First-principles data

Within r²SCAN, La2TiS5 [Pnma] is found to have an average on-site force constant of La of 126 N/m, an average on-site force constant of Ti of 147 N/m and an average on-site force constant of S of 109 N/m.

Within r²SCAN + SOC, electron transport in HgGeTe [P3m1] (remark: The undoped crystal's own electrons and holes change the coefficient by 10 μV/K or more up to 10²¹ per cm³ at 300 K, up to 10²¹ at 600 K and up to 10²¹ at 900 K, and the second set's often at heavier doping and lower temperature too. Those values hang on the overlap, and on giving electrons and holes the same relaxation time. r2SCAN can close a real gap. HSE06 gives these bands no gap) is found to have a peak τ-scaled power factor σS²/τ at 300 K of 1.0 ×10¹⁰ W/(m K² s), a peak τ-scaled power factor σS²/τ at 600 K of 3.4 ×10¹⁰ W/(m K² s) and a peak τ-scaled power factor σS²/τ at 900 K of 7.1 ×10¹⁰ W/(m K² s).